{"formula": "low-cristobalite SiO2(101) with 4.9 single silanol groups per square nanometre", "case": "reaction O-BCl2* + H2O → O-BCl(OH)* + HCl (co-reactant's ligand exchange; following O-H* + BCl3 → O-BCl2* + HCl; the grafted B is bonded to one O of the surface), 1.63 nm² slab cell", "xc": "r2SCAN+rVV10", "remark": "this method missed its lab check on barriers", "activation energy from the adsorbed state [eV]": 0.40, "transition-state energy relative to the separated reactants [eV]": -0.56, "reverse barrier height with respect to the products in their adsorbed state [eV]": 0.37, "maximum uphill energy along the full pathway through desorption, from any state to any later one [eV]": 0.46}